First-principles data

SnSi2 (P3m1); GGA-PBEsol; a-axis length 4.106 Å; c-axis length 10.08 Å
cubic Mn (111) (Fm-3m), 10.1 Å slab; RPBE (remark: doubtful); N(E) within ~0.2 eV of EF 1.249 states/eV per atom
MgIn3 (I4/mmm), (100) surface, 9.2 Å film; GGA-PBE; workfunction 3.97 eV
SnS2 (I-42d), (110) surface, 13.0 Å film; GGA-PBE; mean distance to the closest neighbouring atom 2.385 Å; vertical distance between the film's topmost and bottommost nuclei 12.71 Å; smallest interatomic separation 2.228 Å
tetragonal La2CoIn8 (P4/mmm), point defect Pb_{In} (site 3 of 3), 12.5% Pb-doped; vdW-DF-cx; N(E) within ~0.4 eV of EF 0.527 states/eV per atom
tetragonal SnO2 (110) (I-42d), 10.3 Å slab; GGA-PBE; CBM depth below vacuum 6.07 eV [experiment: SnO2 (P42/mnm): electron affinity = 4.9 eV]
tetragonal CuO (P4_2/mmc); WC; formation energy from the elements -0.59 eV per atom [experiment: CuO (tenorite, C2/c): formation enthalpy = -157.3 kJ/mol (298 K)]
trigonal ordered Ge0.25Si0.75 (P3m1), point defect P_{Si} (next to 1 Ge and 3 Si), sublattice concentration 1/27; GGA-PBEsol (remark: doubtful); ΔE_sub 0.19 eV